Relaxed structures from a DFT study of interstitial H near the interface of Si3N4 on the polar faces of Al0.25Ga0.75N

They can include metastable forms and reference structures, such as a clean host or a free molecule. Learned potentials proposed many of the starting structures, and made any amorphous part.

A periodic cell (Al20Ga55H22N146Si50, net moment 1 μB), relaxed in r2SCAN:
293
Lattice="11.4786 0 0 -0.4415 11.4701 0 -0.3003 -0.2072 23.7841" pbc="T T T"
H 7.272 10.318 0.017
N 10.196 1.199 0.473
N 0.043 6.63 0.537
N 9.175 4.406 0.678
N 6.989 1.98 0.78
N 3.832 2.714 0.831
N 0.749 3.519 0.836
N 6.089 5.027 0.763
N 2.125 8.898 0.839
N 10.562 9.68 0.815
N 4.303 11.078 0.775
N 1.635 0.417 0.941
N 8.304 7.37 0.915
N 5.249 8.046 0.915
N 3.093 5.801 0.974
N 7.468 10.424 1.002
Ga 8.741 2.496 1.239
Ga 10.139 7.857 1.326
Al 9.249 10.968 1.308
Ga 6.535 0.277 1.42
Ga 3.359 0.891 1.433
Al 0.402 1.676 1.351
Ga 5.688 3.189 1.394
Ga 10.95 4.871 1.397
Ga 7.836 5.571 1.441
Al 4.77 6.274 1.444
Ga 1.78 7.058 1.38
Al 0.839 10.188 1.407
Ga 2.571 4.079 1.459
Ga 6.99 8.634 1.539
Ga 3.902 9.329 1.492
N 8.79 2.513 3.249
N 9.227 10.936 3.227
N 0.357 1.753 3.267
N 10.964 4.844 3.308
N 10.103 7.84 3.287
N 0.86 10.074 3.318
N 6.527 0.204 3.368
N 3.49 0.953 3.38
N 5.661 3.319 3.353
N 2.575 4.053 3.403
N 7.824 5.545 3.364
N 4.823 6.326 3.367
N 1.734 7.111 3.371
N 6.949 8.612 3.448
N 3.896 9.319 3.418
Ga 1.683 0.443 3.916
Ga 10.097 1.24 3.938
Ga 6.997 2.012 3.928
Ga 9.201 4.284 3.948
Al 3.042 5.826 3.923
Ga 10.547 9.647 3.926
Ga 3.903 2.75 3.986
Ga 0.802 3.515 3.965
Al 6.087 5.054 3.97
Ga -0.035 6.607 3.99
Ga 8.332 7.341 3.973
Al 5.216 8.076 4.01
Al 2.136 8.856 3.994
Ga 7.455 10.433 3.966
Ga 4.344 11.142 4.031
N 2.998 5.841 5.848
N 1.693 0.457 5.889
N 10.097 1.225 5.891
N 6.987 1.955 5.899
N 3.895 2.748 5.928
N 0.774 3.541 5.919
N 9.252 4.297 5.898
N 6.106 5.04 5.855
N -0.031 6.555 5.94
N 8.336 7.357 5.909
N 5.191 8.127 5.89
N 2.163 8.85 5.895
N 10.536 9.649 5.878
N 7.422 10.453 5.918
N 4.369 11.127 5.982
Al 6.547 0.211 6.529
Ga 8.761 2.496 6.511
Ga 5.669 3.256 6.532
Ga 2.569 4.048 6.522
Al 10.982 4.799 6.521
Ga 7.873 5.554 6.495
Ga 4.774 6.317 6.516
Al 1.721 7.093 6.491
Ga 10.113 7.871 6.53
Ga 6.976 8.641 6.502
Al 3.893 9.363 6.522
Ga 0.831 10.143 6.548
Ga 9.211 10.913 6.54
Ga 3.453 0.961 6.562
Ga 0.384 1.735 6.557
N 6.536 0.212 8.433
N 10.992 4.787 8.416
N 7.826 5.55 8.43
N 1.726 7.093 8.38
N 6.945 8.622 8.445
N 3.922 9.326 8.411
N 3.422 0.998 8.524
N 0.417 1.697 8.528
N 8.757 2.499 8.453
N 5.631 3.281 8.49
N 2.611 4.003 8.483
N 4.827 6.312 8.475
N 10.106 7.908 8.471
N 0.846 10.188 8.521
N 9.212 10.911 8.492
Ga 9.199 4.308 9.028
Al 6.107 5.029 9.05
Ga -0.039 6.599 9.026
Ga 8.315 7.356 9.013
Al 5.222 8.087 9.028
Ga 10.087 1.232 9.109
Ga 6.98 1.994 9.091
Al 3.898 2.753 9.102
Ga 0.841 3.513 9.132
Ga 3.021 5.811 9.09
Ga 2.154 8.854 9.112
Ga 7.428 10.405 9.082
Ga 4.309 11.131 9.064
Al 1.718 0.45 9.169
Ga 10.559 9.69 9.189
N 6.128 4.998 10.943
N -0.018 6.639 10.948
N 8.343 7.377 10.922
N 5.21 8.084 10.915
N 3.902 2.761 11.002
N 9.193 4.309 10.951
N 2.964 5.838 11.037
N 7.43 10.407 11.044
N 4.262 11.045 11.005
N 1.687 0.45 11.094
N 10.068 1.292 11.053
N 7.038 1.977 11.062
N 0.817 3.491 11.132
N 2.179 8.802 11.079
N 10.558 9.751 11.208
Ga 10.966 4.863 11.526
Ga 6.464 0.163 11.589
Al 8.785 2.575 11.578
Ga 5.669 3.226 11.631
Ga 7.86 5.617 11.582
Ga 4.783 6.269 11.556
Ga 10.098 7.897 11.601
Ga 6.982 8.592 11.562
Al 3.927 9.264 11.607
Ga 3.476 0.965 11.711
Al 0.351 1.703 11.654
Al 1.669 7.067 11.676
Ga 2.603 4.054 11.783
Ga 9.13 11.021 11.756
Ga 0.943 10.113 11.869
H 0.227 1.505 13.232
H 3.723 1.121 13.289
N 6.092 0.004 13.42
N 8.94 2.941 13.385
N 6.977 8.279 13.449
N 10.791 5.198 13.452
N 8.072 5.767 13.497
N 5.005 6.107 13.453
N 1.392 7.148 13.547
N 9.99 7.815 13.494
N 4.055 8.69 13.556
N 5.574 3.139 13.726
N 2.95 4.273 13.657
N 9.02 -0.008 13.802
N 1.572 9.828 13.814
H 6.547 3.39 13.942
H -0.018 4.531 13.871
Si 9.145 4.562 13.934
Si 8.393 7.412 14.005
Si 5.486 7.616 14.043
H 4.258 9.625 13.95
Si -0.216 6.838 14.115
Si 4.553 4.654 14.212
H 0.442 2.647 14.293
Si 2.38 8.34 14.316
Si 5.602 1.339 14.446
H 9.319 10.968 14.353
Si 6.955 11.179 14.483
Si 8.836 1.718 14.565
N 0.549 3.386 15.002
N 7.258 1.381 15.143
Si 2.171 3.895 15.12
Si 0.893 10.601 15.108
N 1.522 0.803 15.376
N 10.667 10.645 15.531
N 9.199 4.317 15.602
N 3.368 2.735 15.707
N 8.461 7.854 15.713
N 4.655 0.46 15.768
N 10.092 1.833 15.768
N 5.685 7.651 15.755
N 6.585 10.173 15.787
N 4.707 4.833 15.944
N -0.387 6.789 15.867
Si 10.614 3.454 16.026
N 2.804 8.042 16.006
Si -0.104 0.805 16.135
Si 3.02 1.174 16.142
H 9.039 5.11 16.209
N 1.948 5.25 16.247
Si 7.032 8.585 16.295
Si 9.802 7.581 16.748
Si 4.367 7.924 16.749
N 1.28 10.018 16.749
Si 4.537 3.342 16.838
Si 5.265 10.86 16.777
H 6.423 2.063 16.923
Si 0.497 5.749 17.004
Si 3.441 5.391 17.055
Si -0.371 10.195 17.151
N 4.241 9.572 17.385
N 11.071 4.206 17.467
Si 2.505 9.161 17.451
N 5.696 2.363 17.579
H 6.806 6.041 17.692
N 2.594 1.348 17.791
N 10.294 8.914 17.792
N -0.148 0.312 17.861
N 9.394 6.43 17.941
N 6.852 0.117 18.03
N 4.052 6.698 17.954
N 7.081 8.763 18.008
N 3.492 4 18.054
H 2.034 0.612 18.195
N 0.599 6.746 18.439
H 8.748 2.133 18.494
Si 7.923 5.987 18.648
Si 7.369 10.356 18.735
Si 2.667 2.73 18.793
Si 10.059 3.882 18.906
Si 5.916 1.273 19.007
N 9.64 2.201 18.979
N 8.351 4.423 19.193
Si 10.563 6.508 19.224
N 2.104 8.845 19.189
Si 10.359 0.681 19.276
N 8.975 10.668 19.362
Si 10.106 9.293 19.496
Si 6.498 8.121 19.572
Si 4.269 6.276 19.68
N 4.976 -0.063 19.809
N 1.289 3.023 19.819
Si 1.6 7.264 19.791
N 10.924 4.974 19.932
N 3.8 2.305 19.989
N 5.423 4.902 20.02
N 2.554 5.851 20.116
N 7.495 6.857 20.102
N 4.89 7.922 20.125
N 6.394 2.473 20.228
N 9.895 7.768 20.17
N 6.637 9.751 20.174
Si 7.11 4.037 20.293
N 2.138 0.316 20.364
Si 1.715 10.06 20.434
Si 1.121 4.651 20.465
N -0.031 9.885 20.451
Si 4.89 3.37 20.611
Si 3.771 0.739 20.651
Si 4.779 9.734 20.657
Si 1.124 1.594 20.907
N 10.984 0.932 20.997
H -0.391 10.698 20.968
Si 8.691 7.37 21.323
N 0.697 7.365 21.407
H 0.156 8.229 21.366
N 3.136 9.88 21.527
Si 7.259 10.091 21.772
N 8.366 0.281 22.014
N 7.355 4.304 22.032
N 0.774 4.827 22.182
N 9.546 6.027 22.217
N 8.205 8.744 22.177
H 7.561 0.826 22.348
N 4.072 0.941 22.331
N 4.51 3.651 22.27
N 5.529 10.147 22.261
Si 9.806 1.254 22.371
N 1.667 2.295 22.394
N 10.11 3.033 22.378
H 5.526 6.146 22.383
Si -0.163 6.241 22.497
Si 8.96 4.4 22.686
Si 5.775 4.751 22.791
Si 4.048 10.826 22.809
Si 3.424 2.413 22.893
Si 0.37 3.348 22.895
H 3.233 6.501 22.907
H 1.909 8.656 23.602
H 10.209 9.449 23.575
H 7.945 7.323 23.688
H 4.96 7.883 23.676

A periodic cell (Al20Ga55H22N146Si50, net moment 1 μB), relaxed in r2SCAN:
293
Lattice="11.4786 0 0 -0.4415 11.4701 0 -0.3003 -0.2072 23.7841" pbc="T T T"
H 7.254 10.328 0.009
N 10.197 1.198 0.462
N 0.045 6.634 0.521
N 9.168 4.407 0.666
N 6.98 1.983 0.76
N 3.822 2.723 0.821
N 0.746 3.523 0.827
N 6.083 5.028 0.755
N 3.089 5.807 0.843
N 2.122 8.903 0.827
N 10.556 9.684 0.809
N 4.3 11.082 0.766
N 1.634 0.42 0.928
N 8.291 7.375 0.901
N 5.232 8.046 0.887
N 7.459 10.427 0.993
Ga 8.734 2.49 1.244
Al 0.39 1.669 1.345
Ga 10.125 7.863 1.324
Al 9.241 10.973 1.305
Ga 6.533 0.286 1.423
Ga 3.355 0.887 1.433
Ga 5.689 3.182 1.397
Ga 10.933 4.873 1.4
Ga 7.842 5.575 1.44
Al 4.816 6.284 1.445
Ga 1.723 7.099 1.402
Al 0.826 10.198 1.405
Ga 2.544 4.027 1.477
Ga 6.986 8.641 1.536
Ga 3.898 9.345 1.49
N 9.221 10.938 3.222
N 0.357 1.757 3.26
N 8.777 2.518 3.25
N 5.652 3.323 3.348
N 10.957 4.843 3.31
N 4.783 6.32 3.334
N 1.75 7.097 3.349
N 10.099 7.842 3.283
N 0.858 10.071 3.312
N 6.519 0.209 3.366
N 3.484 0.961 3.375
N 2.574 4.085 3.384
N 7.808 5.553 3.359
N 6.933 8.611 3.44
N 3.889 9.323 3.41
Ga 1.677 0.445 3.921
Ga 10.088 1.245 3.936
Ga 6.994 2.014 3.939
Ga 10.538 9.652 3.929
Ga 3.902 2.754 3.99
Ga 0.788 3.517 3.971
Ga 9.188 4.286 3.956
Al 6.078 5.053 3.968
Al 3.032 5.829 3.981
Ga -0.048 6.604 3.99
Ga 8.326 7.346 3.976
Al 5.204 8.084 4.007
Al 2.134 8.862 3.994
Ga 7.45 10.437 3.969
Ga 4.34 11.15 4.034
N 6.095 5.048 5.849
N 1.691 0.459 5.89
N 10.093 1.228 5.89
N 6.978 1.959 5.907
N 3.887 2.754 5.926
N 0.775 3.544 5.919
N 9.247 4.304 5.904
N 2.992 5.844 5.869
N -0.029 6.559 5.936
N 8.329 7.361 5.909
N 5.183 8.125 5.882
N 2.16 8.847 5.89
N 10.534 9.652 5.879
N 7.415 10.456 5.919
N 4.363 11.128 5.983
Al 6.541 0.213 6.535
Ga 8.757 2.499 6.514
Ga 5.663 3.262 6.538
Ga 2.562 4.045 6.542
Al 10.978 4.803 6.524
Ga 7.868 5.559 6.499
Ga 4.775 6.323 6.533
Al 1.713 7.1 6.507
Ga 10.108 7.875 6.531
Ga 6.972 8.645 6.504
Al 3.888 9.365 6.524
Ga 9.207 10.917 6.542
Ga 3.448 0.964 6.567
Ga 0.379 1.734 6.562
Ga 0.826 10.146 6.553
N 6.532 0.216 8.437
N 10.991 4.791 8.419
N 7.82 5.554 8.434
N 1.723 7.098 8.389
N 6.94 8.626 8.448
N 3.919 9.328 8.412
N 3.42 1.003 8.529
N 0.416 1.7 8.533
N 8.755 2.502 8.456
N 5.625 3.287 8.494
N 2.609 4.006 8.494
N 4.825 6.317 8.483
N 10.103 7.91 8.473
N 0.847 10.193 8.526
N 9.209 10.915 8.494
Ga 9.196 4.312 9.029
Ga -0.044 6.603 9.032
Ga 8.311 7.36 9.016
Al 5.22 8.093 9.036
Ga 10.085 1.235 9.113
Ga 6.978 1.998 9.093
Al 3.897 2.756 9.111
Ga 0.836 3.515 9.14
Al 6.105 5.033 9.057
Ga 3.018 5.816 9.098
Ga 2.152 8.86 9.119
Ga 7.426 10.409 9.085
Ga 4.306 11.134 9.068
Al 1.716 0.455 9.176
Ga 10.557 9.693 9.191
N 6.127 5.003 10.948
N 8.343 7.381 10.925
N 5.21 8.089 10.921
N 3.903 2.765 11.009
N 9.193 4.314 10.954
N 2.964 5.842 11.043
N -0.017 6.642 10.953
N 7.431 10.411 11.047
N 4.261 11.049 11.009
N 1.69 0.457 11.105
N 10.068 1.296 11.058
N 7.038 1.981 11.066
N 0.817 3.495 11.139
N 2.181 8.806 11.085
N 10.56 9.755 11.212
Ga 10.965 4.867 11.528
Ga 6.466 0.166 11.588
Al 8.785 2.579 11.58
Ga 5.671 3.231 11.633
Ga 7.86 5.621 11.584
Ga 4.782 6.274 11.559
Ga 10.098 7.903 11.602
Ga 6.984 8.598 11.565
Al 3.928 9.269 11.612
Ga 3.479 0.97 11.715
Al 0.35 1.708 11.66
Al 1.669 7.071 11.679
Ga 2.602 4.058 11.785
Ga 9.132 11.025 11.758
Ga 0.943 10.117 11.87
H 0.223 1.518 13.239
H 3.759 1.135 13.299
N 6.093 0.001 13.42
N 8.94 2.946 13.388
N 10.792 5.201 13.456
N 8.074 5.771 13.501
N 5.006 6.112 13.456
N 9.993 7.818 13.497
N 6.981 8.283 13.453
N 1.396 7.15 13.552
N 4.06 8.693 13.561
N 5.576 3.145 13.726
N 2.953 4.274 13.659
N 9.018 0 13.808
N 1.581 9.832 13.816
H 6.549 3.392 13.944
H -0.016 4.535 13.872
Si 9.146 4.566 13.937
Si 8.396 7.416 14.006
Si 5.49 7.619 14.044
H 4.263 9.628 13.953
Si -0.213 6.841 14.115
Si 4.557 4.656 14.21
H 0.442 2.653 14.292
Si 2.385 8.343 14.316
Si 5.591 1.339 14.436
H 9.318 10.973 14.355
Si 6.954 11.185 14.485
Si 8.832 1.722 14.566
N 0.552 3.387 15.007
N 7.251 1.386 15.142
Si 2.174 3.896 15.119
Si 0.899 10.605 15.105
N 1.526 0.807 15.372
N 10.672 10.646 15.527
N 9.202 4.322 15.606
N 3.372 2.738 15.71
N 8.467 7.857 15.715
N 4.655 0.46 15.77
N 10.091 1.837 15.77
N 5.69 7.653 15.757
N 6.588 10.177 15.789
N 4.713 4.837 15.943
N -0.38 6.793 15.87
Si 10.615 3.457 16.028
N 2.808 8.046 16.009
Si -0.102 0.809 16.126
Si 3.023 1.176 16.14
H 9.046 5.118 16.209
N 1.953 5.252 16.246
Si 7.037 8.589 16.293
Si 9.809 7.586 16.747
Si 4.373 7.93 16.747
N 1.287 10.027 16.749
Si 4.543 3.345 16.836
Si 5.268 10.864 16.774
H 6.423 2.062 16.916
Si 3.447 5.394 17.048
Si 0.503 5.751 17.001
Si -0.365 10.2 17.146
Si 2.511 9.168 17.447
N 4.247 9.576 17.388
N 11.075 4.211 17.47
N 5.703 2.367 17.578
H 6.816 6.045 17.688
N 2.595 1.351 17.789
N 10.307 8.915 17.793
N -0.145 0.317 17.853
N 9.404 6.435 17.943
N 6.859 0.122 18.029
N 4.056 6.702 17.951
N 7.087 8.767 18.007
N 3.499 4.007 18.055
H 2.03 0.619 18.191
N 0.614 6.74 18.443
H 8.762 2.14 18.457
Si 7.933 5.994 18.645
Si 7.377 10.36 18.731
Si 2.669 2.736 18.785
Si 10.065 3.885 18.907
Si 5.926 1.277 19.003
N 9.639 2.206 18.97
N 8.358 4.43 19.195
Si 10.573 6.512 19.224
N 2.111 8.85 19.186
Si 10.363 0.686 19.265
N 8.982 10.67 19.357
Si 10.116 9.297 19.494
Si 6.505 8.127 19.569
Si 4.28 6.283 19.667
N 4.983 -0.056 19.806
N 1.293 3.031 19.811
Si 1.613 7.27 19.786
N 10.932 4.978 19.939
N 3.797 2.313 19.987
N 5.428 4.91 20.018
N 2.574 5.864 20.139
N 7.502 6.863 20.099
N 4.897 7.925 20.124
N 6.391 2.482 20.229
N 9.908 7.771 20.172
N 6.641 9.757 20.17
Si 7.109 4.046 20.285
N 2.145 0.319 20.359
Si 1.72 10.065 20.43
Si 1.13 4.655 20.461
N -0.024 9.888 20.454
Si 3.776 0.747 20.642
Si 4.888 3.379 20.603
Si 4.786 9.741 20.651
Si 1.125 1.596 20.892
N 10.989 0.94 20.976
H -0.384 10.704 20.966
Si 8.697 7.377 21.317
N 0.717 7.37 21.412
H 0.182 8.24 21.376
N 3.14 9.877 21.526
Si 7.265 10.098 21.767
N 8.369 0.285 22.005
N 7.349 4.321 22.026
N 0.8 4.837 22.192
N 9.548 6.028 22.209
N 8.208 8.748 22.171
H 7.568 0.832 22.345
N 4.077 0.944 22.323
N 4.49 3.666 22.265
N 5.532 10.147 22.258
Si 9.82 1.244 22.369
N 1.666 2.299 22.382
N 10.114 3.039 22.368
H 5.464 6.137 22.389
Si -0.168 6.249 22.485
Si 8.959 4.404 22.681
Si 5.777 4.745 22.783
Si 4.051 10.828 22.802
Si 3.417 2.406 22.882
Si 0.361 3.345 22.883
H 2.73 5.557 23.605
H 1.886 8.68 23.588
H 10.204 9.457 23.568
H 7.935 7.331 23.674
H 4.979 7.919 23.651

A periodic cell (Al20Ga55H22N146Si50, charge -1), relaxed in r2SCAN:
293
Lattice="11.4786 0 0 -0.4415 11.4701 0 -0.3003 -0.2072 23.7841" pbc="T T T"
H 7.253 10.329 0.007
N 10.202 1.191 0.456
N 0.052 6.639 0.506
N 9.167 4.406 0.658
N 6.977 1.982 0.751
N 3.82 2.721 0.816
N 0.745 3.519 0.821
N 6.084 5.026 0.752
N 3.093 5.806 0.841
N 2.121 8.904 0.828
N 10.556 9.685 0.811
N 4.3 11.079 0.762
N 1.636 0.418 0.925
N 8.291 7.376 0.896
N 5.232 8.043 0.885
N 7.458 10.427 0.991
Ga 8.732 2.486 1.249
Al 0.389 1.666 1.342
Ga 10.129 7.859 1.324
Al 9.241 10.975 1.307
Ga 6.534 0.288 1.425
Ga 3.356 0.886 1.435
Ga 5.689 3.179 1.399
Ga 10.932 4.875 1.401
Ga 7.847 5.575 1.439
Al 4.818 6.282 1.447
Ga 1.723 7.097 1.402
Al 0.825 10.197 1.407
Ga 2.541 4.027 1.476
Ga 6.987 8.64 1.537
Ga 3.898 9.343 1.49
N 9.221 10.938 3.223
N 0.358 1.754 3.258
N 8.772 2.52 3.256
N 5.651 3.323 3.349
N 10.957 4.839 3.313
N 4.783 6.319 3.336
N 10.099 7.841 3.285
N 0.86 10.07 3.313
N 6.519 0.21 3.368
N 3.485 0.961 3.377
N 2.574 4.084 3.385
N 7.807 5.554 3.359
N 1.753 7.097 3.35
N 6.931 8.611 3.44
N 3.89 9.322 3.411
Ga 1.678 0.444 3.923
Ga 10.087 1.247 3.935
Ga 6.994 2.014 3.946
Ga 10.538 9.651 3.93
Ga 3.902 2.754 3.992
Ga 0.786 3.515 3.973
Ga 9.188 4.286 3.96
Al 6.08 5.052 3.969
Al 3.032 5.828 3.982
Ga -0.048 6.6 3.988
Ga 8.327 7.347 3.977
Al 5.205 8.083 4.008
Al 2.136 8.861 3.995
Ga 7.452 10.438 3.972
Ga 4.341 11.149 4.036
N 1.695 0.458 5.893
N 10.096 1.228 5.892
N 6.977 1.958 5.915
N 3.889 2.754 5.93
N 0.777 3.543 5.926
N 9.249 4.305 5.912
N 6.097 5.048 5.852
N 2.995 5.844 5.872
N -0.025 6.558 5.938
N 8.33 7.361 5.913
N 5.184 8.125 5.884
N 2.163 8.846 5.893
N 10.537 9.651 5.884
N 7.416 10.457 5.924
N 4.365 11.127 5.987
Al 6.543 0.213 6.539
Ga 8.76 2.499 6.514
Ga 5.665 3.262 6.541
Ga 2.563 4.044 6.544
Al 10.981 4.802 6.526
Ga 7.87 5.56 6.502
Ga 4.777 6.323 6.533
Al 1.714 7.099 6.506
Ga 10.11 7.873 6.53
Ga 6.974 8.645 6.505
Al 3.89 9.364 6.525
Ga 9.21 10.918 6.543
Ga 3.45 0.964 6.569
Ga 0.381 1.733 6.564
Ga 0.829 10.147 6.556
N 6.533 0.216 8.443
N 10.994 4.791 8.424
N 7.821 5.554 8.44
N 1.726 7.098 8.391
N 3.923 9.328 8.416
N 3.423 1.005 8.536
N 0.42 1.698 8.542
N 8.757 2.502 8.461
N 5.627 3.289 8.501
N 2.613 4.007 8.501
N 4.827 6.319 8.487
N 10.106 7.909 8.475
N 6.942 8.626 8.452
N 0.853 10.196 8.533
N 9.212 10.915 8.498
Ga 9.198 4.312 9.028
Ga -0.042 6.604 9.03
Ga 8.315 7.361 9.015
Al 5.224 8.094 9.037
Ga 10.088 1.235 9.114
Ga 6.981 1.999 9.094
Al 3.9 2.758 9.113
Ga 0.839 3.515 9.14
Al 6.107 5.035 9.058
Ga 3.02 5.816 9.097
Ga 2.155 8.859 9.12
Ga 7.43 10.408 9.084
Ga 4.309 11.134 9.068
Al 1.721 0.457 9.181
Ga 10.561 9.692 9.19
N 8.347 7.382 10.928
N 5.214 8.091 10.924
N 3.908 2.767 11.015
N 9.196 4.314 10.956
N 6.13 5.006 10.95
N 2.967 5.843 11.045
N -0.013 6.643 10.955
N 7.437 10.41 11.048
N 4.264 11.049 11.014
N 1.701 0.462 11.119
N 10.073 1.297 11.063
N 7.042 1.98 11.07
N 0.821 3.497 11.144
N 2.187 8.805 11.089
N 10.568 9.756 11.216
Ga 10.968 4.867 11.525
Ga 6.473 0.163 11.586
Al 8.788 2.579 11.58
Ga 5.679 3.236 11.634
Ga 7.864 5.622 11.582
Ga 4.785 6.276 11.556
Ga 10.103 7.906 11.599
Ga 6.99 8.599 11.564
Al 3.932 9.269 11.613
Ga 3.494 0.974 11.711
Al 0.352 1.711 11.662
Al 1.672 7.072 11.678
Ga 2.604 4.06 11.783
Ga 9.139 11.023 11.758
Ga 0.947 10.117 11.87
H 0.226 1.531 13.242
H 3.849 1.165 13.315
N 6.091 -0.021 13.415
N 8.937 2.947 13.389
N 10.793 5.201 13.457
N 8.075 5.772 13.502
N 5.005 6.113 13.456
N 9.996 7.817 13.497
N 6.983 8.282 13.454
N 1.399 7.15 13.553
N 4.064 8.69 13.564
N 5.577 3.152 13.719
N 2.955 4.273 13.659
N 9.012 0.005 13.817
N 1.593 9.831 13.819
H 6.549 3.389 13.949
H -0.015 4.535 13.87
Si 9.146 4.566 13.935
Si 8.399 7.415 14.004
Si 5.494 7.618 14.043
H 4.268 9.627 13.953
Si -0.211 6.84 14.113
Si 4.561 4.655 14.204
H 0.441 2.654 14.286
Si 2.39 8.341 14.317
Si 5.553 1.325 14.405
H 9.313 10.977 14.357
Si 6.948 11.19 14.486
Si 8.818 1.723 14.566
N 0.553 3.384 15.006
N 7.229 1.389 15.129
Si 2.176 3.893 15.116
Si 0.903 10.602 15.103
N 1.525 0.806 15.365
N 10.676 10.641 15.52
N 9.202 4.321 15.605
N 3.373 2.732 15.705
N 8.47 7.858 15.714
N 4.644 0.446 15.767
N 10.086 1.836 15.766
N 5.694 7.651 15.756
N 6.586 10.176 15.788
N 4.716 4.832 15.938
N -0.377 6.791 15.867
Si 10.615 3.454 16.024
N 2.811 8.042 16.009
Si -0.105 0.806 16.116
Si 3.021 1.171 16.138
H 9.052 5.12 16.207
N 1.956 5.248 16.244
Si 7.039 8.589 16.29
Si 9.812 7.585 16.745
Si 4.376 7.927 16.747
N 1.291 10.028 16.747
Si 4.546 3.34 16.827
Si 5.266 10.861 16.772
H 6.417 2.049 16.898
Si 3.452 5.39 17.044
Si 0.505 5.748 16.997
Si -0.362 10.2 17.141
Si 2.514 9.166 17.444
N 4.25 9.571 17.388
N 11.077 4.21 17.463
N 5.704 2.359 17.568
H 6.822 6.044 17.681
N -0.145 0.317 17.841
N 2.591 1.35 17.785
N 10.311 8.915 17.788
N 9.409 6.434 17.939
N 4.061 6.697 17.947
N 6.861 0.12 18.024
N 3.504 4.002 18.047
N 7.09 8.765 18.004
H 2.023 0.621 18.187
H 8.763 2.141 18.441
N 0.617 6.738 18.435
Si 7.936 5.993 18.641
Si 7.378 10.359 18.728
Si 2.674 2.734 18.78
Si 10.066 3.885 18.9
Si 5.926 1.277 18.997
N 9.639 2.206 18.954
N 8.36 4.428 19.189
Si 10.578 6.512 19.222
N 2.114 8.847 19.179
Si 10.366 0.689 19.256
N 8.984 10.671 19.347
Si 10.117 9.298 19.49
Si 6.509 8.126 19.567
Si 4.284 6.279 19.664
N 4.985 -0.058 19.799
N 1.298 3.031 19.802
Si 1.617 7.267 19.779
N 10.936 4.975 19.931
N 3.805 2.308 19.976
N 5.43 4.906 20.009
N 2.579 5.861 20.131
N 7.505 6.861 20.093
N 4.901 7.922 20.119
N 6.395 2.481 20.221
N 9.909 7.771 20.165
N 6.644 9.756 20.166
Si 7.113 4.044 20.281
N 2.149 0.317 20.35
N -0.021 9.888 20.445
Si 1.723 10.063 20.424
Si 1.133 4.651 20.458
Si 3.779 0.744 20.638
Si 4.891 3.376 20.599
Si 4.789 9.741 20.647
Si 1.127 1.595 20.882
N 10.994 0.941 20.954
H -0.379 10.708 20.953
Si 8.701 7.374 21.315
N 0.721 7.365 21.394
H 0.188 8.235 21.364
N 3.143 9.876 21.517
Si 7.268 10.098 21.766
N 8.374 0.281 21.998
N 7.35 4.319 22.019
N 0.801 4.833 22.184
N 9.551 6.024 22.197
N 8.208 8.746 22.161
H 7.577 0.831 22.347
N 4.08 0.942 22.317
N 4.492 3.662 22.257
N 5.533 10.147 22.251
Si 9.835 1.231 22.374
N 1.669 2.297 22.37
N 10.117 3.033 22.359
H 5.466 6.128 22.38
Si -0.163 6.249 22.48
Si 8.961 4.398 22.677
Si 5.779 4.74 22.784
Si 4.052 10.826 22.802
Si 3.417 2.404 22.88
Si 0.36 3.338 22.879
H 2.734 5.557 23.603
H 4.978 7.916 23.65
H 1.883 8.681 23.589
H 10.211 9.463 23.569
H 7.932 7.332 23.67
